Computed values

At the HSE level, a (001) slab of Co-Ni compound CoNi2 (approximately 10 Å thick, with Pt on the outermost Ni sites) shows a density of states N(E) averaged over approximately E_F ± 0.2 eV of 0.314 states/eV per atom, a spin polarization ratio near the Fermi energy of -42.74 % and a maximum atom-resolved spin moment of 2.233 μ_B.